{"formula": "amorphous InGaZnO4 of low density (5.53 g/cm³)", "case": "O atom (bonded to 3 In and 1 Zn; 3.16 Å from the defect) at an O vacancy holding two H (charge 0; as two H on metals; the missing O was bonded to 3 In and 1 Ga; nearest metals Ga at 1.9 Å, In at 2.3 Å, In at 2.4 Å, In at 2.8 Å and In at 3.6 Å)", "xc": "r2SCAN", "remark": "not checked against measurements; a learned potential made the glass; includes a lasting rearrangement of the glass; with the core hole its sign may differ", "initial-state O 1s core-level binding energy shift relative to the O average in the defect-free film [eV]": -0.41, "initial-state O 1s core-level shift (CLS) from the same atom's binding energy in the pristine structure [eV]": -0.07}